Computed values

[ωB97M-V//ωB97X-D3(BJ)] gas-phase electron-impact dissociative ionization SnH₂(OH₂) + e⁻ → H⁺ + SnH(OH₂) + 2e⁻ (remark: not checked against measurements): thermochemical threshold Eth(0 K) = 16.20 eV
[CCSD(T)//ωB97X-D3(BJ)] reaction PH(OH)(g) + e⁻ → PH⁺(g) + OH(g) + 2e⁻ (remark: not checked against measurements): thermochemical threshold Eth(0 K) = 13.87 eV
[PBE0-D3(BJ)//ωB97X-D3(BJ)] the gas-phase dissociative electron attachment e⁻ + AlMe2(OH) → AlMe(OH) + CH3⁻ (remark: not checked against measurements): thermochemical threshold Eth(0 K) = 3.44 eV
[CCSD(T)//ωB97X-D3(BJ)] dissociative electron ionisation of isolated Y(SH)₂ (products: Y(SH), SH⁺, 2 e⁻) (remark: not checked against measurements): thermochemical threshold Eth(0 K) = 13.83 eV
[ωB97M-V//ωB97X-D3(BJ)] I⁻ + SiF₂I⁺ ion-pair channel of gas-phase SiF₂I₂ under electron impact (remark: not checked against measurements): thermochemical threshold Eth(0 K) = 8.29 eV
[CCSD(T)//ωB97X-D3(BJ)] electron-impact dissociative attachment of NiOF gas forming NiO and F⁻ (remark: not checked against measurements; some of this molecule's thresholds have a large triples correction): thermochemical threshold Eth(0 K) = 1.22 eV
[r2SCAN-D4//ωB97X-D3(BJ)] the gas-phase dissociative electron attachment e⁻ + NbFCl → NbF⁻ + Cl (remark: not checked against measurements; a ground state's spin is unsure): thermochemical threshold Eth(0 K) = 4.40 eV
[PBE0-D3(BJ)//ωB97X-D3(BJ)] F⁻ + GeF₂⁺ ion-pair channel of gas-phase GeF₃ under electron impact (remark: not checked against measurements): thermochemical threshold Eth(0 K) = 11.05 eV
[B2GP-PLYP-D3(BJ)//ωB97X-D3(BJ)] gas-phase ion-pair formation e⁻ + GaBr3(OMe2) → GaBr2(OMe2)⁺ + Br⁻ + e⁻ (remark: not checked against measurements): thermochemical threshold Eth(0 K) = 6.95 eV
[B2GP-PLYP-D3(BJ)//ωB97X-D3(BJ)] gas-phase dissociative ionization e⁻ + SiEt(OMe) → Si(OMe) + C2H5⁺ + 2 e⁻ (remark: not checked against measurements): thermochemical threshold Eth(0 K) = 10.96 eV
[ωB97M-V//ωB97X-D3(BJ)] F⁻ + TeF⁺ ion-pair channel of gas-phase TeF₂ under electron impact (remark: not checked against measurements): thermochemical threshold Eth(0 K) = 9.47 eV
[B2GP-PLYP-D3(BJ)//ωB97X-D3(BJ)] F⁻ + Si(NH₃)⁺ ion-pair channel of gas-phase SiF(NH₃) under electron impact (remark: not checked against measurements): thermochemical threshold Eth(0 K) = 8.87 eV